First-principles data

Ce3Ga (Pm-3m, No. 221)
functional: r²SCAN
number of electrons in occupied 4p states per Ga atom: 2.0
centroid of the occupied Ga 4p PDOS (EF = 0): -1.33 eV

C8H12CuN6O6S2 (P21/c, No. 14)
functional: r2SCAN+rVV10
number of electrons in occupied 2p states per N atom: 2.8
barycentre of the filled part of the N 2p band referenced to the valence band edge Ev: -5.52 eV
number of electrons in occupied 1s states per H atom: 0.6
barycentre of the filled part of the H 1s band referenced to the valence band edge Ev: -4.91 eV
number of electrons in occupied 3p states per S atom: 3.8
barycentre of the filled part of the S 3p band referenced to the valence band edge Ev: -3.77 eV

Y2NiAlO6 (P21/c, No. 14)
functional: r2SCAN+U
number of electrons in occupied 4d states per Y atom: 1.2
barycentre of the filled part of the Y 4d band referenced to the valence band edge Ev: -3.05 eV
number of electrons in occupied 3d states per Ni atom: 8.1
barycentre of the filled part of the Ni 3d band referenced to the valence band edge Ev: -3.42 eV
number of electrons in occupied 3p states per Al atom: 0.6
barycentre of the filled part of the Al 3p band referenced to the valence band edge Ev: -4.07 eV

SrNiGa (C2/m, No. 12)
functional: r²SCAN
number of electrons in occupied 3d states per Ni atom: 9.0
centroid of the occupied Ni 3d PDOS (EF = 0): -1.71 eV
number of electrons in occupied 4s states per Ga atom: 1.5
centroid of the occupied Ga 4s PDOS (EF = 0): -6.17 eV
number of electrons in occupied 4p states per Ga atom: 2.6
centroid of the occupied Ga 4p PDOS (EF = 0): -2.42 eV

Hf6GeBi2 (P-62m, No. 189)
functional: r²SCAN
number of electrons in occupied 5d states per Hf atom: 3.2
centroid of the occupied Hf 5d PDOS (EF = 0): -2.31 eV
number of electrons in occupied 4s states per Ge atom: 1.2
centroid of the occupied Ge 4s PDOS (EF = 0): -10.04 eV
number of electrons in occupied 4p states per Ge atom: 3.0
centroid of the occupied Ge 4p PDOS (EF = 0): -3.92 eV

ScNiSn (Pnma, No. 62)
functional: r²SCAN
number of electrons in occupied 3d states per Sc atom: 1.9
centroid of the occupied Sc 3d PDOS (EF = 0): -1.97 eV
number of electrons in occupied 3d states per Ni atom: 8.9
centroid of the occupied Ni 3d PDOS (EF = 0): -1.89 eV
number of electrons in occupied 5s states per Sn atom: 1.4
centroid of the occupied Sn 5s PDOS (EF = 0): -8.08 eV

WRuP (Pnma, No. 62)
functional: r²SCAN
number of electrons in occupied 5d states per W atom: 5.1
centroid of the occupied W 5d PDOS (EF = 0): -2.99 eV
number of electrons in occupied 4d states per Ru atom: 7.3
centroid of the occupied Ru 4d PDOS (EF = 0): -3.29 eV
number of electrons in occupied 3p states per P atom: 3.4
centroid of the occupied P 3p PDOS (EF = 0): -5.90 eV

AgSi23 (Pm-3n, No. 223)
functional: r²SCAN
number of electrons in occupied 4d states per Ag atom: 9.9
centroid of the occupied Ag 4d PDOS (EF = 0): -4.56 eV
number of electrons in occupied 3p states per Si atom: 2.8
centroid of the occupied Si 3p PDOS (EF = 0): -3.90 eV